Calculated properties

| Crystal | Space group | Theory | Result | measured |
|---|---|---|---|---|
| Na3AuO | Pm-3m, no. 221 | r²SCAN | density 5.03 g/cc; decomposition energy ΔEd (compound minus competing phases) 30 meV atom⁻¹ | - |
| CdFe2O4 | R3m, no. 160 | r²SCAN | density 5.82 g/cc; decomposition energy ΔEd (compound minus competing phases) 91 meV atom⁻¹; crystal binding energy relative to isolated atoms 4.58 eV per atom | CdFe2O4 (spinel, Fd-3m): density 5.76 g/cm³ (X-ray density) |
| Ti2NbAl | Fm-3m, no. 225 | GGA-PBE | density 5.31 g/cc; decomposition energy ΔEd (compound minus competing phases) 55 meV atom⁻¹; crystal binding energy relative to isolated atoms 5.47 eV per atom; density of states at the Fermi level 0.92 per eV per atom | - |
| MnSO4 | I41/amd, no. 141 | r2SCAN+U | density 3.76 g/cc; decomposition energy ΔEd (compound minus competing phases) 45 meV atom⁻¹ | MnSO4 (α, Cmcm): density 3.47 g/cm³ (X-ray density, from lattice constants) |